First-principles data

amorphous phase of InGaZnO4 (3 K/ps quench), O atom (bonded to 1 In and 2 Ga at 1.84 to 2.15 Å), pristine structure from quench run 5 by r2SCAN with semicore states (remark: such values missed their lab check; a learned potential made the glass) -> ¹⁷O NMR quadrupolar coupling parameter C_Q 1.98 MHz
amorphous SiO2 surface with OH at an areal density of 4.1 nm⁻², C atom (in C12H14Hf; bonded to H, 2 C and Hf; one of 8 alike) of the adsorbed product of the step O-H* + O-Hf(MeCp)2(OMe)* → (O)2Hf(MeCp)2* + MeOH (earlier: Hf(MeCp)2Me(OMe) binds at O-H and loses Me as CH4), areal coverage of 0.69 per square nanometer by PBEsol ΔSCF on r2SCAN+rVV10 geometries (remark: not checked against measurements; one small patch, and a learned potential made the glass; the surface is metastable, as it has a lower form; the product may have lower forms) -> core-level C 1s binding-energy shift (relative to C bonded to H, 2 C and Hf in gaseous Hf(MeCp)2Me(OMe), 1.42, 1.42 and 2.50 Å from its heavy neighbours) 0.35 eV
H2O adsorbed on Si(111), with one OH on each top Si atom, coverage 0.87 per nm², intact by r2SCAN+rVV10 (remark: an idealized termination) -> d_min(H···O) for O-H···O hydrogen bonds donated by the surface 1.64 angstrom, largest O-H bond length change upon adsorption 0.014 angstrom
monoclinic HfO2 in P21/c, Nb on Hf's site next to interstitial N, charge 0, at a 3-fold site of O, C1 symmetry by r2SCAN (remark: the structure may be metastable in r2SCAN) -> N–O bond length at the defect 1.468 angstrom, net spin magnetic moment 0 Bohr magnetons